First-principles data

## InGaZnO<sub>4</sub> in the amorphous phase, O atom (bonded to 2 In and 1 Ga; to 3 In and 1 Ga without the defect; 3.47 Å from the defect) at interstitial H (charge -1; as a hydroxyl; nearest metals Ga at 2.4 Å, Ga at 2.6 Å, Zn at 2.9 Å, In at 2.9 Å and Zn at 3.0 Å)
HSE06 on r2SCAN geometries results
remark: such values missed their lab check; a learned potential made the glass; it may ionize in a larger cell; metals trap two of the electrons, and in HSE06 such forms are almost never as stable as charge +1; includes a lasting rearrangement of the glass
quadrupole coupling C_Q of ¹⁷O: 4.56 MHz

## amorphous phase of In-Ga-Zn-O with 5:1:6 cation stoichiometry, In atom (bonded to 5 O; 3.33 Å from the defect) at an O vacancy holding two H (charge 0; as two H on metals; the missing O was bonded to 1 In and 3 Zn; nearest metals Zn at 1.9 Å, Zn at 1.9 Å, In at 2.1 Å, Zn at 2.2 Å and In at 3.6 Å)
r²SCAN results
remark: such values missed their lab check, which had only other elements; a learned potential made the glass
quadrupole coupling C_Q of ¹¹⁵In: -88 MHz
field-gradient asymmetry η: 0.24